First-principles data

We ran r²SCAN on a (11-20)-oriented surface of Co-Ag-Cu compound CoAg2Cu in R3m (film thickness 5.4 Å) and found that its specific surface energy is 1.2 J/m^2.

When the (11-20) surface of KAsF6 in R-3m (3.7 Å film) is calculated with GGA-PBEsol, the specific surface energy is 0.1 J/m^2.

When double perovskite MgLa2IrO6(010) (film thickness 8.4 Å) is calculated with GGA-PBEsol, the specific surface energy is 1.5 J/m^2.

We ran r²SCAN on a (001)-oriented surface of Ti-Nb-Al compound Ti2NbAl9 in Immm (film thickness 5.7 Å) and found that its specific surface energy is 2.0 J/m^2.

We ran r²SCAN on the (010) surface of Cs2Cd2OSe2 in C2/m (4.3 Å film) and found that its specific surface energy is 0.3 J/m^2.

When a (110)-oriented surface of Ti-Pt-Au compound TiPtAu in P4/nmm (film thickness 9.5 Å) is calculated with HSE06 (remark: doubtful: it includes the strain energy of another functional's geometry), the specific surface energy is 1.6 J/m^2.

We ran r²SCAN on Al1 Ge1 O3(10-10) in P-31m (film thickness 8.4 Å) and found that its specific surface energy is 1.5 J/m^2.

When a (110)-oriented surface of cadmium zinc telluride (CdZnTe2) in Pmc2_1 (film thickness 7.7 Å) is calculated with PET-OMAD-S (machine-learned potential), the specific surface energy is 0.2 J/m^2.

We ran HISS+SOC on the (110) surface of chalcopyrite GaAlAs2 in I-42d (10.0 Å film) (remark: doubtful: it includes the strain energy of another functional's geometry) and found that its specific surface energy is 0.8 J/m^2.

We ran PET-OMAD-S (machine-learned potential) on a (110)-oriented surface of Ta-Ru compound Ta4Ru in I4/m (film thickness 10.2 Å) and found that its specific surface energy is 3.1 J/m^2.

We ran HISS on the (001) surface of YPt4Ge in Pmma (6.8 Å film) (remark: doubtful: it includes the strain energy of another functional's geometry) and found that its specific surface energy is 1.1 J/m^2.

We ran r²SCAN on the (110) surface of Ta2CN in Cmc21 (12.4 Å film) and found that its specific surface energy is 2.9 J/m^2.